DFT results

With r²SCAN+rVV10, we obtain for the band of the rock of CH3 bonded to Si (the lower in wavenumber of 2 such; one mode per cell) at the reacting site after the step O-H* + SiMe3(NEt2) → O-SiMe2(NEt2)* + CH4 on α-cristobalite SiO2(101) with 4.9 single silanols per nm² (1.6 nm² cell) (remark: not checked against measurements; the product may have lower forms) an IR intensity per cell from the dynamic dipole normal to the surface of 1.5 km/mol.